trigonal ZrMoSe$_3$Te in P3m1, no. 156 (P = 4 GPa) was studied in r²SCAN+rVV10, where its density of states within about 0.2 eV of the Fermi level equals 0.398 states/eV per atom.
cubic Rh$_3$In in Pm$\bar{3}$m, no. 221 was studied in HISS, where its density of states within about 0.2 eV of the Fermi level equals 0.573 states/eV per atom and its mean Fermi velocity equals 5.337 10⁵ m/s.
tetragonal Sb$_4$BNAs$_4$ in I$\bar{4}$, no. 82 was studied in SG4, where its density of states within about 0.2 eV of the Fermi level equals 0.068 states/eV per atom.
Within DFT-LDA, rhombohedral TiTaMo$_2$O$_6$ in R3, no. 146 is found to have a density of states within about 0.2 eV of the Fermi level of 0.721 states/eV per atom.
Within DFT (PBEsol), FeIr7 in Fm-3m (at 10 GPa) (remark: not the ground state; doubtful) is found to have a density of states within about 0.2 eV of the Fermi level of 1.114 states/eV per atom.
CsCl-type RhIn (under biaxial strain of -2% in the (001) plane) was studied in r²SCAN+rVV10, where its density of states within about 0.2 eV of the Fermi level equals 0.338 states/eV per atom, its mean Fermi velocity equals 6.479 10⁵ m/s and its mean in-plane stress, positive in tension equals -0.165 GPa.
Within r2SCAN meta-GGA, Y2B in R-3m (on the lattice of Y2C) is found to have a density of states within about 0.2 eV of the Fermi level of 1.602 states/eV per atom and a mean Fermi velocity of 1.940 10⁵ m/s.
Within r2SCAN meta-GGA, tetragonal HfCu$_3$S$_4$ in I$\bar{4}$2m, no. 121 (cell parameters taken from TiCu$_3$S$_4$) is found to have a density of states within about 0.2 eV of the Fermi level of 1.045 states/eV per atom.